[TASK] near-interfacial V_O defect with one H atom added, a-SiO₂ on a-InGaZnO₄, distance from interface 2 into the amorphous InGaZnO₄: 3.1 Å (remark: one site in one model; the passivant doesn't stay bonded at the defect; an unsure charge correction; its depth differs with its charge; the same calculation in HSE06 missed its lab check): transition level above valence band of amorphous InGaZnO4 (+3/+1) = 1.35 eV
[HISS] Si on Ga's site near the interface of amorphous Al2O3 on amorphous InGaZnO4, 0.3 Å into the amorphous InGaZnO4 from interface 2, at a site bonded to 5 O (remark: one site in one model; a metastable level in HSE06; involves a charge at which the stack's own anions bond to each other; not converged with the cell's size; an unsure charge correction; the same calculation in HSE06 missed its lab check): transition level above valence band of amorphous InGaZnO4 (+3/+2) = 2.01 eV